Calculated properties

appearance of Cl⁺ from gaseous HfCl$_3$(OSiH$_3$) under electron impact (co-products: HfCl$_2$(OSiH$_3$) + 2 e⁻) by B2GP-PLYP-D3(BJ)//ωB97X-D3(BJ) (remark: not checked against measurements) -> thermochemical threshold energy at 0 K 18.20 eV